First-principles data

fcc Rh was studied in hybrid DFT (HSE06), where its density of states within about 0.4 eV of the Fermi level equals 0.977 states/eV per atom.
Within hybrid DFT (HSE06), neutral Ge on the S site (site 1 of 2) in La4GeAsS2 (space group P2/m, no. 10) (supercell of 32 atoms) is found to have a density of states within about 0.4 eV of the Fermi level of 0.181 states/eV per atom.
Within HISS, neutral Ni on the Y site in YNiCuZn (space group R3m, no. 160) (supercell of 32 atoms) is found to have a density of states within about 0.4 eV of the Fermi level of 0.408 states/eV per atom.
Within hybrid DFT (HSE06), a Bi-on-Zr substitution (site 2 of 4) in Zr5Te6 (space group P-3m1, no. 164) (site fraction 1/15) is found to have a density of states within about 0.4 eV of the Fermi level of 0.405 states/eV per atom.